Simulation summary

Co7P4 (space group #187), neutral phosphorus vacancy (V_P) (8-fold site), periodic cell with 33 atoms / HSE06 / electronic DOS in a window of about ±0.4 eV centered on the Fermi energy 0.213 states/eV per atom / spin polarization near the Fermi level 20.37 % / net spin magnetization integrated over the cell 16.17 μB / largest on-site spin moment 2.138 μB